DFT results

Al3O6Sc (No. 8)
functional: r2SCAN
formation energy: -3.37 eV per atom